With r2SCAN with a full core hole, we obtain for an O atom (neighbours Ga at 1.80 Å (which has 4 O), Zn at 1.86 Å (4 O), Zn at 1.94 Å (4 O); 2.52 Å from the defect) at an O vacancy (charge +2; the missing O was bonded to 1 In, 1 Ga and 1 Zn; nearest metals In at 1.7 Å, Zn at 2.1 Å, Zn at 3.0 Å, Ga at 3.1 Å and Ga at 3.4 Å) in amorphous InGaZnO4 (remark: such values missed their lab check; a learned potential made the glass; includes a lasting rearrangement of the glass) an O K-edge absorption onset shift relative to the same atom without the defect of -0.20 eV and an E_centroid(with defect) − E_centroid(without defect) for the same atom's O K-edge absorption of 0.05 eV.